{"compound": "*RuO3(OH) → *RuO4 + *H over Ru(10-11)", "method": "optB88-vdW//rev-vdW-DF2", "remark": "this method puts whole depositions too far uphill; a bond is so stretched that an adsorbate may be little more than its pieces", "ΔrE for separately adsorbed species [eV]": -0.16}